Within r2SCAN meta-GGA, In2AuLa2 (C2/m, monoclinic) is found to have an unscreened Drude ħω_p of 2.38 eV, a smallest eigenvalue of the unscreened plasma frequency tensor of 1.69 eV, an energy of the lowest plasmon mode of 11.63 eV, a −ε1/ε2 at 633 nm of 0.01, an opaque-surface solar absorptance α_sol of 47 % and a visible light transmission (VLT) through a 10 nm film of 27 %. Within r2SCAN meta-GGA, Sc3Ni4Si4 (Immm) is found to have an E_f of -0.86 eV per atom.